Computed values

| Formula | Symmetry | Method | Result |
|---|---|---|---|
| CsHgCl3 | P32 | r2SCAN+rVV10 | m_n* parallel to the (001) plane 0.45 m0; electron effective mass m_e* along the c direction 0.49 m0 |
| Rb2TiSe3 | Cmcm | r2SCAN+rVV10 | electron effective mass m_e* along the c direction 0.33 m0; electron effective mass along a 15 m0; m_e*[010] 25 m0 |
| C13H12Br2N4OPb | P-1 | r2SCAN+rVV10 | effective mass m_n* for electrons 2° away from [1−11] 1.4 m0; effective mass m_n* for electrons 17° away from [1−1−1] 5.3 m0; effective mass m_n* for electrons 23° away from [110] 20 m0 |
| C4H6O3S2 | P21/c | r2SCAN+rVV10 | electron effective mass along a 6.1 m0 |
| SrBiTaO6 | P-31c | r²SCAN | m_n* parallel to the (001) plane 0.47 m0; electron effective mass m_e* along the c direction 8.6 m0 |
| MnN2F2 | C2/m | r2SCAN+rVV10 | m_e*[010] 1.4 m0; electron effective mass along a 3.2 m0; m_e* (⊥ ab) 26 m0 |
| Cr(NH3)4(OH)Cl2·2H2O | P-1 | r2SCAN+U+rVV10 | m_e* at 4° from c 4.2 m0; electron effective mass along a direction 13° from [100] 10 m0 |
| Na2AlBr5 | Cmcm | r2SCAN+rVV10 | electron effective mass m_e* along the c direction 0.44 m0; electron effective mass along a 0.47 m0; m_e*[010] 0.65 m0 |
| MgRhF6 | P312 | r²SCAN | m_n* parallel to the (001) plane 24 m0 |
| Rb3CaNi2F9 | P-3m1 | r2SCAN+U | m_n* parallel to the (001) plane 17 m0 |
| roubaultite (Cu2U3O8(CO3)2(OH)2·4H2O) | - | r2SCAN+rVV10 | effective mass m_n* for electrons 5° away from [111] 12 m0; effective mass m_n* for electrons 15° away from [10−1] 50 m0 |
| BeIBr | Ima2 | r2SCAN+rVV10 | electron effective mass along a 0.58 m0; electron effective mass m_e* along the c direction 0.79 m0; m_e*[010] 1.2 m0 |